## TaNbNi(100) surface (space group #70), film thickness 6.3 Å
MACE-MPA-0 (machine-learned potential) results
specific surface energy: 2.16 J/m²

## PbZrF6(110) surface (space group #67), film thickness 12.5 Å
DFT (r2SCAN) results
specific surface energy: 0.39 J/m²

## VPd3(111) surface (space group #221), film thickness 8.9 Å
PET-OMat-S (machine-learned potential) results
specific surface energy: 1.46 J/m²

## In2HfCl2Br4 (space group C2/m), (110) surface, 11.7 Å film
DFT-LDA results
remark: doubtful: it includes the strain energy of another functional's geometry
specific surface energy: 0.04 J/m²

## brookite (TiO2), (010) surface, film thickness 13.8 Å
DFT (r2SCAN) results
specific surface energy: 1.17 J/m²
experiment: TiO2 (brookite, Pbca): mean surface energy = 1 J/m² (calorimetry)

## CoCrP2(010) surface (space group #11), film thickness 9.2 Å
DFT (PBEsol) results
specific surface energy: 2.28 J/m²

## InSn2(001) surface (space group #139), film thickness 14.7 Å
hybrid DFT (HSE06) results
remark: doubtful: it includes the strain energy of another functional's geometry
specific surface energy: 0.39 J/m²

## YFe4Si2(100) surface (space group #136), film thickness 3.5 Å
HISS results
remark: doubtful: it includes the strain energy of another functional's geometry
specific surface energy: 1.85 J/m²